Calculated properties

| crystal | symmetry | case | method | result |
|---|---|---|---|---|
| TaRuSb | F-43m | - | r²SCAN | average volume per atom 19.4 Å3/atom |
| Ho2Ir2Si | C2/c | - | anisotropic Eliashberg theory in r2SCAN | anisotropic Eliashberg Tc (r2SCAN) 3.9 K |
| AgCd2AlTe4 | I-42m | - | r²SCAN | computed smallest direct band-gap energy Eg,dir 1.39 eV |
| LaNiI | P-3m1 | - | r2SCAN+rVV10 | computed VBM–CBM gap 0.16 eV |
| HfNbN | P4/nmm | wavelength: 555, thickness: 200 | GGA-PBEsol | minimum plasma energy over polarizations 3.97 eV; second-largest principal plasma energy ħω_p as a fraction of the largest 1; R(555 nm) 57 %; −Re(ε)/Im(ε) at a wavelength of 555 nm 0.44; L* 79.7; a* 1 |
| Ti3Co4Ga | R-3m | - | r2SCAN, with independent particles | k_film(365 nm) 3.68; n_film(365 nm) 3.33 |
| Co3NiSi8 | Pm-3m | - | r²SCAN | shear modulus 86 GPa; Young modulus 225 GPa |
| TmCuTe2 | R-3m | - | HSE | BTE-calculated κ_latt in the direction of easiest heat flow at 300 K (DFT-HSE06) 2.74 W/(m K) |